Relaxed structures from a DFT study of interstitial Ag at the Te core of the Frank partial of interstitial type in CdTe (F-43m)

They can include metastable forms and reference structures, such as a clean host or a free molecule. Learned potentials proposed many of the starting structures, and made any amorphous part.

Carriers that the clean core traps (312 Cd and 312 Te atoms, charge -1, net moment 1 μB), relaxed in r2SCAN:
624
Lattice="24.1519 -24.6526 0.0031 23.9229 24.6526 -0.1369 0 0 18.5481" pbc="T T T"
Cd 41.651 2.276 -0.108
Te 33.54 3.316 -0.063
Cd 35.854 5.043 -0.06
Te 19.857 7.138 -0.051
Te 28.044 7.088 -0.084
Cd 22.578 8.01 -0.068
Cd 30.719 8.106 -0.107
Te 22.671 10.864 -0.089
Cd 25.364 11.792 -0.104
Cd 17.402 12.182 -0.066
Te 27.927 -15.614 -0.028
Cd 30.62 -14.763 -0.017
Te 14.689 -12.54 -0.001
Te 30.626 -11.942 -0.027
Te 22.634 -11.826 -0.028
Cd 17.25 -11.26 -0.014
Cd 33.395 -11.336 -0.035
Cd 25.304 -10.849 -0.03
Te 33.353 -8.482 -0.03
Te 17.357 -8.414 -0.013
Cd 12.054 -8.164 0.016
Te 25.337 -8.008 -0.03
Cd 36.133 -7.946 -0.014
Cd 19.93 -7.163 -0.025
Cd 28.041 -7.109 -0.028
Te 12.219 -5.34 0.039
Cd 6.771 -5.099 0.011
Te 36.08 -5.065 0.025
Te 19.958 -4.303 -0.023
Te 28.098 -4.257 -0.025
Cd 30.838 -3.426 -0.017
Cd 22.631 -3.304 -0.026
Te 6.721 -2.28 0.004
Te 30.853 -0.539 0.011
Te 22.609 -0.447 -0.031
Cd 17.042 0.325 -0.024
Cd 33.581 0.352 -0.012
Cd 25.328 0.461 -0.021
Te 17.002 3.33 0.027
Te 25.303 3.314 -0.045
Cd 28.025 4.231 -0.049
Cd 19.726 4.253 -0.027
Te 11.85 8.535 0.031
Cd 14.686 8.761 -0.01
Te 14.625 11.639 -0.033
Cd 11.819 5.772 0.348
Cd 37.736 1.983 1.086
Cd 40.497 -1.373 2.007
Te 43.118 -2.34 2.11
Cd 13.644 -1.017 2.106
Te 8.123 1.572 2.074
Cd 45.496 2.394 2.126
Cd 24.128 23.227 2.142
Te 40.238 -5.802 2.183
Cd 42.991 -5.146 2.167
Te 16.002 -4.684 2.237
Cd 8.063 -1.225 2.233
Te 40.348 1.411 2.205
Cd 5.418 2.397 2.2
Te 37.397 4.516 2.239
Cd 39.96 5.761 2.151
Te 23.965 7.079 2.246
Te 32.102 7.18 2.211
Cd 26.667 8.017 2.235
Cd 34.56 8.677 2.158
Te 26.731 10.867 2.212
Te 34.688 11.521 2.178
Cd 21.364 11.861 2.233
Cd 29.396 11.89 2.198
Te 21.407 14.701 2.203
Te 29.457 14.743 2.184
Cd 24.098 15.601 2.193
Cd 16.083 16.034 2.219
Cd 32.044 15.955 2.182
Te 24.102 18.434 2.166
Cd 26.755 19.416 2.169
Te 24.203 -23.257 2.264
Te 21.391 -19.444 2.291
Cd 24.017 -18.423 2.286
Te 16.011 -16.075 2.308
Te 31.927 -15.744 2.285
Te 23.964 -15.596 2.29
Cd 18.608 -14.909 2.295
Cd 26.624 -14.634 2.288
Te 34.682 -12.325 2.308
Te 18.655 -12.075 2.298
Cd 13.293 -11.769 2.321
Te 26.633 -11.803 2.29
Cd 21.265 -10.927 2.291
Cd 29.337 -10.936 2.294
Te 37.425 -9.039 2.298
Te 13.435 -8.934 2.343
Te 21.308 -8.08 2.291
Te 29.359 -8.098 2.292
Cd 15.942 -7.538 2.276
Cd 32.111 -7.362 2.29
Cd 23.977 -7.08 2.291
Te 8.226 -5.87 2.302
Te 32.136 -4.492 2.301
Te 24.022 -4.23 2.287
Cd 18.552 -3.39 2.297
Cd 26.728 -3.315 2.294
Te 2.84 -2.402 2.311
Te 18.498 -0.507 2.297
Te 26.742 -0.46 2.295
Cd 29.468 0.436 2.326
Cd 21.195 0.477 2.284
Te 21.159 3.339 2.288
Te 29.432 3.301 2.272
Te 12.838 4.064 2.276
Cd 23.894 4.226 2.276
Cd 32.131 4.278 2.25
Cd 15.614 4.57 2.291
Te 5.059 5.21 2.272
Cd 7.712 6.095 2.299
Te 15.824 7.499 2.297
Cd 18.572 8.208 2.274
Te 18.637 11.073 2.252
Cd 13.342 12.743 2.29
Cd 10.805 -4.609 2.365
Cd 34.919 -3.822 2.361
Te 34.883 -0.882 2.352
Cd 10.541 9.505 2.369
Te 10.867 -1.779 2.469
Cd 37.066 0.024 3.994
Te 39.048 -2.045 4.334
Cd 44.39 -1.416 4.439
Cd 25.504 -22.237 4.536
Cd 38.91 -4.832 4.502
Te 3.995 1.444 4.471
Te 44.289 1.392 4.455
Te 41.388 5.074 4.48
Cd 11.849 5.484 4.515
Te 35.96 7.908 4.477
Cd 30.72 8.104 4.53
Cd 38.491 9.263 4.491
Te 22.687 10.869 4.546
Te 30.763 10.976 4.517
Cd 25.377 11.8 4.53
Cd 33.298 12.315 4.501
Te 25.429 14.644 4.508
Te 17.371 15.008 4.539
Cd 28.092 15.642 4.5
Cd 20.116 15.708 4.519
Te 20.128 18.529 4.486
Te 28.103 18.48 4.478
Cd 22.812 19.417 4.486
Te 22.865 22.245 4.46
Te 25.304 -19.411 4.596
Cd 20.078 -18.525 4.615
Cd 27.946 -18.442 4.594
Te 20.007 -15.712 4.616
Te 27.929 -15.619 4.598
Cd 30.624 -14.775 4.597
Cd 22.637 -14.655 4.61
Te 14.697 -12.549 4.631
Te 30.629 -11.949 4.609
Te 22.632 -11.822 4.613
Cd 33.39 -11.31 4.636
Cd 17.248 -11.244 4.606
Cd 25.303 -10.849 4.611
Te 9.506 -9.5 4.641
Te 33.353 -8.463 4.616
Te 17.341 -8.398 4.589
Te 25.337 -8.008 4.611
Cd 36.136 -7.941 4.623
Cd 19.926 -7.175 4.608
Cd 28.042 -7.107 4.613
Cd 6.794 -5.072 4.593
Te 19.967 -4.315 4.597
Te 28.097 -4.256 4.616
Cd 14.687 -3.915 4.628
Cd 30.839 -3.429 4.619
Cd 22.636 -3.304 4.601
Te 6.832 -2.248 4.567
Cd 4.157 -1.372 4.599
Te 22.62 -0.449 4.594
Cd 17.08 0.423 4.62
Cd 33.576 0.354 4.63
Cd 25.336 0.462 4.61
Cd 41.636 2.275 4.558
Cd 9.037 2.368 4.63
Te 25.309 3.315 4.595
Te 33.54 3.318 4.573
Te 16.973 3.375 4.598
Cd 28.029 4.232 4.589
Cd 19.712 4.262 4.599
Cd 35.85 5.054 4.577
Te 9.012 5.178 4.598
Te 19.88 7.147 4.584
Te 28.045 7.089 4.554
Cd 22.597 8.014 4.566
Te 11.834 8.354 4.603
Cd 14.644 8.735 4.624
Te 14.6 11.618 4.604
Cd 17.377 12.171 4.565
Cd 12.039 -8.148 4.664
Te 12.158 -5.322 4.729
Te 36.084 -5.06 4.665
Te 14.576 -1.066 4.687
Te 30.85 -0.541 4.652
Cd 11.486 -1.047 5.098
Te 11.735 1.762 5.204
Cd 37.717 1.992 5.667
Cd 40.486 -1.374 6.652
Te 40.23 -5.804 6.821
Cd 42.982 -5.147 6.807
Te 43.106 -2.34 6.756
Te 7.626 1.402 6.827
Cd 45.565 2.385 6.753
Cd 39.949 5.766 6.791
Cd 34.559 8.671 6.801
Te 34.688 11.514 6.819
Cd 29.391 11.879 6.836
Te 21.425 14.726 6.837
Te 29.438 14.729 6.824
Cd 24.117 15.616 6.827
Cd 32.019 15.941 6.817
Te 24.127 18.447 6.8
Cd 26.785 19.428 6.797
Cd 24.156 23.245 6.759
Te 24.284 -23.235 6.883
Te 21.399 -19.453 6.926
Te 29.214 -19.395 6.919
Cd 24.02 -18.426 6.913
Te 31.921 -15.729 6.919
Te 23.972 -15.599 6.924
Cd 18.599 -14.896 6.929
Cd 26.637 -14.644 6.922
Te 34.687 -12.394 6.928
Te 18.642 -12.061 6.93
Te 26.635 -11.81 6.926
Cd 21.257 -10.925 6.931
Cd 29.338 -10.942 6.928
Te 37.418 -9.045 6.935
Te 21.3 -8.077 6.93
Te 29.364 -8.101 6.93
Cd 15.97 -7.613 6.935
Cd 32.113 -7.35 6.938
Cd 23.97 -7.076 6.927
Te 8.136 -5.893 6.942
Te 16.093 -4.767 6.917
Te 32.143 -4.482 6.94
Te 24.012 -4.227 6.927
Cd 18.595 -3.375 6.915
Cd 26.72 -3.314 6.932
Te 2.872 -2.388 6.903
Te 18.542 -0.5 6.912
Te 26.734 -0.459 6.936
Cd 21.223 0.484 6.911
Te 40.306 1.407 6.851
Cd 5.039 2.448 6.879
Te 21.154 3.345 6.916
Te 29.432 3.299 6.911
Cd 23.887 4.229 6.91
Cd 32.131 4.276 6.889
Te 37.392 4.507 6.872
Cd 7.749 6.118 6.919
Te 23.966 7.082 6.888
Te 32.1 7.178 6.85
Te 15.907 7.568 6.922
Cd 26.668 8.014 6.873
Cd 18.639 8.276 6.903
Cd 10.561 9.403 6.919
Te 26.726 10.863 6.852
Te 18.669 11.128 6.883
Cd 21.398 11.891 6.864
Cd 13.333 12.74 6.925
Cd 16.076 16.03 6.856
Te 16.004 -16.07 6.951
Cd 13.296 -11.789 6.95
Te 13.442 -8.957 6.968
Cd 10.671 -4.591 7.038
Cd 34.927 -3.808 6.999
Cd 8.077 -1.389 6.955
Te 34.907 -0.866 6.987
Cd 29.46 0.434 6.964
Cd 15.83 4.591 6.962
Te 13.021 4.816 7.024
Te 10.727 -1.865 7.586
Te 11.906 1.855 7.96
Cd 37.068 0.037 8.673
Te 14.566 -0.959 8.815
Cd 9.267 2.424 8.84
Te 39.04 -2.05 8.978
Cd 38.908 -4.838 9.144
Cd 44.411 -1.417 9.07
Te 44.307 1.393 9.067
Te 41.393 5.074 9.109
Te 35.963 7.901 9.117
Cd 38.487 9.271 9.136
Cd 33.296 12.319 9.138
Te 25.419 14.638 9.15
Cd 28.08 15.63 9.144
Te 20.139 18.538 9.121
Te 28.076 18.466 9.13
Cd 22.823 19.426 9.115
Te 22.891 22.254 9.08
Te 25.291 -19.401 9.239
Cd 20.081 -18.521 9.244
Cd 27.934 -18.435 9.237
Te 20.005 -15.709 9.245
Te 27.933 -15.613 9.245
Cd 30.632 -14.772 9.244
Cd 22.639 -14.66 9.241
Te 30.63 -11.949 9.247
Te 22.633 -11.826 9.245
Cd 33.401 -11.346 9.246
Cd 25.304 -10.85 9.243
Te 33.354 -8.489 9.247
Te 25.335 -8.009 9.243
Cd 19.927 -7.163 9.25
Cd 28.04 -7.109 9.245
Te 28.097 -4.257 9.249
Cd 14.673 -3.791 9.16
Cd 22.629 -3.303 9.248
Te 22.609 -0.446 9.244
Cd 17.05 0.335 9.241
Te 3.916 1.43 9.239
Cd 41.654 2.277 9.167
Te 25.303 3.315 9.231
Te 33.54 3.316 9.212
Cd 28.024 4.231 9.227
Cd 19.723 4.261 9.24
Cd 35.855 5.043 9.216
Te 9.055 5.202 9.22
Te 19.882 7.147 9.222
Te 28.043 7.088 9.194
Cd 22.597 8.014 9.211
Cd 30.719 8.104 9.17
Cd 14.679 8.761 9.222
Te 22.682 10.869 9.186
Te 30.763 10.976 9.155
Te 14.627 11.647 9.237
Cd 25.373 11.795 9.172
Cd 17.402 12.193 9.204
Te 17.383 15.026 9.177
Cd 20.129 15.719 9.156
Cd 25.442 -22.225 9.251
Te 14.686 -12.541 9.28
Cd 17.249 -11.264 9.26
Te 9.508 -9.498 9.268
Te 17.355 -8.418 9.261
Cd 12.059 -8.179 9.296
Cd 36.132 -7.946 9.26
Te 12.221 -5.362 9.304
Cd 6.768 -5.105 9.281
Te 36.08 -5.065 9.3
Te 19.957 -4.303 9.251
Cd 30.838 -3.426 9.257
Te 6.708 -2.291 9.27
Cd 4.056 -1.387 9.26
Te 30.852 -0.54 9.286
Cd 33.579 0.352 9.263
Cd 25.327 0.462 9.254
Te 17.006 3.341 9.271
Te 11.846 8.535 9.303
Cd 11.851 5.739 9.434
Cd 37.738 1.981 10.365
Cd 40.498 -1.373 11.282
Cd 13.656 -1.033 11.348
Te 8.039 1.553 11.312
Cd 42.99 -5.147 11.443
Te 43.119 -2.34 11.385
Cd 45.495 2.393 11.406
Cd 39.962 5.76 11.427
Cd 34.559 8.678 11.435
Te 24.103 18.435 11.442
Cd 26.757 19.416 11.446
Cd 24.125 23.228 11.421
Te 29.207 -19.435 11.546
Te 40.238 -5.804 11.46
Te 16.01 -4.701 11.52
Cd 8.045 -1.237 11.499
Te 40.352 1.411 11.48
Cd 5.354 2.404 11.461
Te 29.432 3.301 11.547
Te 12.847 4.12 11.488
Cd 32.13 4.278 11.525
Te 37.398 4.516 11.514
Cd 15.627 4.578 11.519
Cd 7.718 6.09 11.519
Te 23.966 7.079 11.532
Te 32.102 7.18 11.488
Te 15.83 7.507 11.546
Cd 26.668 8.016 11.514
Cd 18.578 8.214 11.53
Te 26.731 10.867 11.491
Te 18.639 11.078 11.521
Te 34.687 11.522 11.458
Cd 21.366 11.864 11.502
Cd 29.397 11.892 11.474
Te 21.408 14.703 11.477
Te 29.458 14.745 11.459
Cd 24.098 15.602 11.467
Cd 16.081 16.032 11.495
Cd 32.046 15.959 11.453
Te 24.203 -23.255 11.552
Te 21.39 -19.443 11.566
Cd 24.016 -18.423 11.561
Te 16.012 -16.076 11.584
Te 31.926 -15.749 11.56
Te 23.964 -15.596 11.563
Cd 18.608 -14.908 11.57
Cd 26.625 -14.635 11.557
Te 34.683 -12.347 11.591
Te 18.654 -12.074 11.575
Cd 13.291 -11.768 11.603
Te 26.632 -11.804 11.563
Cd 21.264 -10.927 11.564
Cd 29.337 -10.937 11.562
Te 37.423 -9.043 11.573
Te 13.431 -8.933 11.634
Te 21.306 -8.08 11.564
Te 29.359 -8.098 11.565
Cd 15.944 -7.554 11.555
Cd 32.112 -7.364 11.563
Cd 23.976 -7.08 11.564
Te 8.227 -5.866 11.573
Cd 10.807 -4.598 11.612
Te 32.135 -4.494 11.575
Te 24.021 -4.23 11.561
Cd 34.918 -3.825 11.636
Cd 18.552 -3.391 11.571
Cd 26.727 -3.315 11.568
Te 2.837 -2.402 11.59
Te 34.881 -0.885 11.626
Te 18.498 -0.507 11.57
Te 26.741 -0.46 11.57
Cd 29.466 0.436 11.6
Cd 21.195 0.478 11.559
Te 21.155 3.339 11.56
Cd 23.89 4.226 11.552
Cd 10.545 9.475 11.635
Cd 13.338 12.74 11.554
Te 10.864 -1.761 11.716
Cd 37.065 0.022 13.266
Te 39.047 -2.047 13.607
Cd 44.389 -1.417 13.716
Te 44.292 1.391 13.736
Cd 11.783 5.479 13.692
Te 22.864 22.242 13.738
Cd 25.509 -22.24 13.824
Cd 38.909 -4.833 13.776
Te 6.832 -2.25 13.848
Te 4.002 1.441 13.768
Cd 41.639 2.273 13.834
Cd 8.966 2.369 13.822
Te 33.541 3.318 13.848
Te 41.391 5.072 13.754
Te 28.045 7.089 13.832
Te 35.962 7.909 13.752
Cd 22.58 8.009 13.845
Cd 30.72 8.107 13.806
Cd 38.493 9.263 13.767
Te 22.677 10.864 13.821
Te 30.764 10.981 13.793
Cd 25.369 11.797 13.807
Cd 17.372 12.159 13.836
Cd 33.296 12.325 13.778
Te 25.427 14.641 13.783
Te 17.367 14.996 13.814
Cd 28.09 15.64 13.776
Cd 20.111 15.701 13.794
Te 20.126 18.522 13.762
Te 28.107 18.479 13.755
Cd 22.81 19.412 13.763
Te 25.304 -19.414 13.871
Cd 20.079 -18.525 13.891
Cd 27.944 -18.441 13.864
Te 20.008 -15.713 13.891
Te 27.924 -15.618 13.873
Cd 30.614 -14.768 13.857
Cd 22.638 -14.655 13.884
Te 14.7 -12.549 13.909
Te 30.626 -11.945 13.881
Te 22.632 -11.822 13.886
Cd 33.39 -11.314 13.907
Cd 17.25 -11.243 13.885
Cd 25.303 -10.849 13.883
Te 9.503 -9.488 13.917
Te 33.352 -8.468 13.891
Te 17.342 -8.396 13.875
Cd 12.029 -8.12 13.944
Te 25.337 -8.008 13.884
Cd 36.135 -7.944 13.897
Cd 19.928 -7.176 13.883
Cd 28.041 -7.108 13.885
Cd 6.799 -5.078 13.87
Te 36.082 -5.063 13.939
Te 19.967 -4.315 13.872
Te 28.096 -4.257 13.889
Cd 14.683 -3.93 13.898
Cd 30.838 -3.428 13.892
Cd 22.636 -3.305 13.877
Cd 4.152 -1.377 13.877
Te 14.576 -1.075 13.941
Te 30.85 -0.541 13.925
Te 22.618 -0.449 13.87
Cd 17.091 0.418 13.894
Cd 33.576 0.354 13.904
Cd 25.335 0.461 13.885
Te 25.307 3.314 13.871
Te 16.956 3.369 13.858
Cd 28.028 4.232 13.865
Cd 19.708 4.253 13.87
Cd 35.851 5.054 13.852
Te 8.972 5.175 13.869
Te 19.856 7.138 13.857
Te 11.837 8.325 13.901
Cd 14.645 8.732 13.852
Te 14.594 11.606 13.875
Te 12.133 -5.288 14.009
Te 11.715 1.779 14.215
Cd 11.538 -1.077 14.339
Cd 37.717 1.991 14.937
Cd 40.484 -1.376 15.926
Te 43.103 -2.345 16.03
Cd 45.572 2.384 16.033
Cd 24.156 23.242 16.036
Te 40.228 -5.81 16.094
Cd 42.979 -5.152 16.081
Te 7.686 1.402 16.099
Te 40.304 1.405 16.124
Te 37.393 4.505 16.146
Cd 39.95 5.763 16.065
Te 32.103 7.18 16.124
Cd 26.662 8.016 16.148
Cd 34.561 8.676 16.075
Te 26.725 10.866 16.126
Te 34.689 11.519 16.092
Cd 21.363 11.859 16.138
Cd 29.391 11.889 16.11
Te 21.41 14.699 16.111
Te 29.448 14.742 16.098
Cd 24.102 15.6 16.1
Cd 16.074 16.024 16.13
Cd 32.027 15.969 16.094
Te 24.123 18.434 16.074
Cd 26.781 19.42 16.073
Te 24.292 -23.238 16.171
Te 21.402 -19.454 16.202
Te 29.209 -19.399 16.196
Cd 24.023 -18.427 16.189
Te 16.007 -16.072 16.224
Te 31.906 -15.708 16.193
Te 23.971 -15.6 16.199
Cd 18.601 -14.896 16.204
Cd 26.633 -14.642 16.197
Te 34.688 -12.4 16.203
Te 18.645 -12.062 16.207
Cd 13.295 -11.777 16.223
Te 26.633 -11.809 16.2
Cd 21.26 -10.925 16.205
Cd 29.334 -10.939 16.2
Te 37.416 -9.054 16.21
Te 13.439 -8.943 16.239
Te 21.303 -8.078 16.204
Te 29.363 -8.099 16.203
Cd 15.968 -7.599 16.216
Cd 32.111 -7.347 16.208
Cd 23.973 -7.077 16.201
Te 8.163 -5.856 16.223
Te 16.081 -4.749 16.203
Te 32.142 -4.48 16.213
Te 24.013 -4.227 16.201
Cd 18.595 -3.379 16.19
Cd 26.721 -3.315 16.206
Te 2.873 -2.394 16.182
Cd 8.078 -1.41 16.229
Te 18.533 -0.503 16.193
Te 26.735 -0.46 16.21
Cd 29.461 0.434 16.238
Cd 21.219 0.479 16.187
Cd 5.079 2.443 16.162
Te 21.147 3.341 16.19
Te 29.433 3.299 16.184
Cd 23.883 4.227 16.184
Cd 32.132 4.277 16.162
Cd 7.723 6.15 16.181
Te 23.958 7.08 16.163
Te 15.81 7.499 16.195
Cd 18.578 8.212 16.176
Cd 10.544 9.401 16.198
Te 18.631 11.072 16.158
Cd 13.334 12.731 16.2
Cd 10.694 -4.524 16.343
Cd 34.926 -3.808 16.273
Te 34.907 -0.866 16.259
Cd 15.88 4.54 16.252
Te 12.961 4.735 16.386
Te 10.756 -1.759 16.857
Te 12.018 2.147 16.928
Cd 37.068 0.037 17.943
Te 14.528 -0.909 18.107
Cd 9.219 2.516 18.122
Te 39.039 -2.051 18.252
Cd 44.41 -1.419 18.342
Te 44.303 1.39 18.339
Cd 38.907 -4.838 18.417
Cd 14.659 -3.749 18.437
Te 41.393 5.074 18.383
Te 35.965 7.902 18.389
Cd 38.489 9.272 18.407
Te 30.764 10.979 18.427
Cd 33.296 12.324 18.409
Te 25.417 14.635 18.423
Te 17.381 15.015 18.449
Cd 28.079 15.63 18.417
Cd 20.126 15.711 18.429
Te 20.136 18.531 18.393
Te 28.081 18.467 18.403
Cd 22.821 19.42 18.387
Te 22.889 22.248 18.353
Cd 25.475 -22.227 18.528
Te 25.296 -19.403 18.515
Cd 20.082 -18.523 18.518
Cd 27.938 -18.435 18.52
Te 20.006 -15.711 18.519
Cd 22.638 -14.66 18.516
Te 9.508 -9.491 18.542
Cd 4.061 -1.386 18.533
Te 3.956 1.434 18.525
Te 9.048 5.262 18.498
